Simulation summary

crystal	space group	system	method	remark	result
hydroxylated monoclinic HfO2(001) surface bearing 7.6 bridging OH per nm²	-	reaction O-H* + O-AlMe2* → (O)2AlMe* + CH4 (later ligand exchange; following O-H* + AlMe3 → O-AlMe2* + CH4; the grafted Al is bonded to two O and one OH of the surface), 1.06 nm² supercell	r2SCAN+rVV10	not checked against measurements; other bonds change too	reaction energy (to the separated products) -0.85 eV; reaction energy (to the adsorbed products, before desorption) -1.12 eV; desorption energy of the gaseous product 0.27 eV
α-quartz silicon(IV) oxide	-	N_O-Mg_Si complex, ground-state configuration in each charge state	HSE06	the supercell may bias an open shell's anisotropy; depends on the cell's size; not checked against measurements	lowest principal value of the elastic dipole (positive if it expands the crystal) (charge +1, Fermi level at the valence band top) -21.7 eV; middle principal value of the elastic dipole (positive if it expands the crystal) (charge +1, Fermi level at the valence band top) 4.5 eV; highest principal value of the elastic dipole (positive if it expands the crystal) (charge +1, Fermi level at the valence band top) 5.3 eV
uncovered W(100) substrate	-	one impact of a neutral 25 eV He atom, normal incidence, impact line 1.63 Å from a top W atom and 1.06 Å from another W atom 1.5 Å below the top, slab at 0 K	r2SCAN molecular dynamics	not checked against measurements; a longer run might end differently; the slab is thin for this impact; one trajectory, not a mean	relaxed depth of the He that stays (below the host's highest atom, negative above it) 8.4 Å; distance from the He that stays to the nearest W atom (after relaxing) 1.85 Å; number of the slab's bonds left broken (between the atoms that remain, after relaxing) 0.00
HfZrO4 (hafnium zirconate)	#7	Ta_Hf, spin magnetic moments of 1 and 0 μB in charge states -2 and -3, respectively	r2SCAN	one charge is never the lowest (negative U); a lower electronic state was found; such energies were too low in their lab check	vertical photoionization energy (electron release from charge -3) 1.24 eV